When the aqueous conversion of [Zr(C8H4O4)(OH)2(H2O)3] (capped octahedral, singlet, ligand bound by 2 carboxyl O) to [Zr(C8H5O4)(OH)3(H2O)2] (octahedral, singlet, ligand bound by 1 carboxyl O, protonated at carboxyl O) (balanced by liquid water; ligand, in any protonation state: phthalate) is calculated with ωB97M-V/SMD//B3LYP-D4 with no outer waters (remark: not checked against measurements), the standard Gibbs energy difference (products − reactants) at 25 °C is 8.5 kJ mol⁻¹.